Simulation summary

## TaV2Ru3 (space group P4/mmm)
r2SCAN results
interband contribution to ε2 at 0.5 eV: 91
interband contribution to ε2 at 0.75 eV: 56
interband contribution to ε2 at 1 eV: 36
interband contribution to ε2 at 1.25 eV: 31
interband contribution to ε2 at 1.5 eV: 34
interband contribution to ε2 at 2 eV: 45

## Ba₂Al₇Ge (space group P-4m2, no. 115)
r2SCAN results
interband contribution to ε2 at 0.5 eV: 27
interband contribution to ε2 at 0.75 eV: 29
interband contribution to ε2 at 1 eV: 25
interband contribution to ε2 at 1.25 eV: 24
interband contribution to ε2 at 1.5 eV: 26
interband contribution to ε2 at 2 eV: 30